| compound | space group | system | functional | remark | calculated band gap [eV] | experiment |
|---|---|---|---|---|---|---|
| Cs2KGaF6 | Fm-3m | - | r²SCANh | - | 8.20 | - |
| Ba$_{2}$TlSbO$_{6}$ | No. 225 | -4.5% biaxial strain in the (001) plane, other dimensions held | r²SCANh | - | 1.81 | - |
| Mn$_{2}$Au$_{4}$Pd$_{3}$ | No. 12 | - | HSE06 | not the ground state | 0.00 | - |
| CdBeTiSe4 | I-4 | - | SCAN | - | 1.60 | - |
| SrMgO2 | Cmcm | - | RS-DDH | - | 6.33 | - |
| niobium subcarbide | No. 164 | +2.4% shear strain between [1-100] and [11-20] | r2SCAN | - | 0.00 | unstrained NbC0.5 (alloy, orthorhombic): band gap = 0 eV (a metal, no gap) |
| BaSrCl4 | P4/mmm | - | TASK | - | 7.56 | - |
| HfWNbC$_{3}$ | No. 156 | on the lattice of TiWNbC3 | PBEsol | - | 0.00 | - |
| EuFCl | No. 129 | -1% uniaxial strain along [001] | r2SCAN | - | 0.91 | - |
| C$_{3}$H$_{9}$ClSi | No. 11 | at 1.5 GPa | DD-RSH-CAM | - | 9.82 | - |
| KZnAs | P63/mmc | on the lattice of RbZnAs | HSE06 | - | 0.80 | - |
| YSc$_{4}$AlN$_{6}$ | No. 156 | - | HSE06 | - | 1.07 | - |